* Ir2VW (space group Imma): HISS (remark: doubtful: it includes the strain energy of another functional's geometry) alloy formation enthalpy from the Cmmm parent compounds VIr and WIr 20.45 meV atom⁻¹
* ordered AgAl0.25Ga0.75S2 (space group C2): sX-LDA (remark: doubtful: it includes the strain energy of another functional's geometry) alloy formation enthalpy from the I-42d parent compounds AgGaS2 and AgAlS2 0.294 meV atom⁻¹
* Ba2InTe4 (space group P2_1/m), (100) slab, 7.8 Å film: r²SCAN surface energy per unit area 0.39 J/m2
* Sc2WBiO8 (space group Cmmm), neutral Bi-on-Sc antisite, 24-atom cell, from the pure elements: r2SCAN+SOC formation energy 7.69 eV
* AsIn2La5 (space group I4/mcm), germanium incorporated on the arsenic sublattice, 1 in 4: optPBE-vdW DOS within ~0.4 eV of E_F 1.017 states/eV per atom
* InNiY2 (space group P4/mmm): MACE-MPA-0 (machine-learned potential) V/N 23.1 Å^3/atom
* In2GaN3 (space group C2221), C substituting for N (next to 1 Ga and 3 In), 1 in 12: r²SCAN computed widest gap in the density of states around E_F 0.233 eV, computed HOMO-LUMO energy gap ΔE_HL 0.000 eV
* In2Pt2Sr (space group C2/m): r²SCAN V/N 23.9 Å^3/atom